Computed values

* La<sub>4</sub>B<sub>2</sub>O<sub>5</sub> in C2/m: PBEsol mean distance from O to its nearest neighbour 1.684 Å
* LiH<sub>3</sub>O<sub>2</sub> in C2/m: HSE06+D3 mean distance from O to its nearest neighbour 0.985 Å
* Lu<sub>4</sub>S<sub>5</sub>O<sub>3</sub> in Cm: HSE06 mean distance from O to its nearest neighbour 1.826 Å, mean distance from S to its nearest neighbour 2.250 Å
* Li<sub>3</sub>PS<sub>3</sub>O in Cm: PBEsol mean distance from O to its nearest neighbour 1.576 Å, mean distance from S to its nearest neighbour 2.043 Å